{"formula": "ordered PbSe₀.₇₅Te₀.₂₅(110) surface", "sg": "P4/mmm", "case": "12.4 Å film", "xc": "HSE06 hybrid DFT", "⟨dNN⟩ [Å]": 2.882, "z_max − z_min of the slab's atomic positions [Å]": 10.01, "shortest interatomic contact [Å]": 2.812}
{"formula": "InAlBP3", "sg": "Imm2", "case": "(010) surface, 3.7 Å film", "xc": "DFT (PBEsol)", "⟨dNN⟩ [Å]": 2.139, "z_max − z_min of the slab's atomic positions [Å]": 3.531, "shortest interatomic contact [Å]": 1.895}
{"formula": "CuZnBi(110) surface", "sg": "F-43m", "case": "8.7 Å film", "xc": "r2SCAN meta-GGA", "⟨dNN⟩ [Å]": 2.537, "z_max − z_min of the slab's atomic positions [Å]": 8.107, "shortest interatomic contact [Å]": 2.417}
{"formula": "ZrBrCl", "sg": "P2₁/m", "case": "nanosheet, 2 layers", "xc": "HSE06+D3", "⟨dNN⟩ [Å]": 2.653, "distance between the outermost atomic planes [Å]": 10.64, "average spacing between adjacent layers [Å]": 6.862}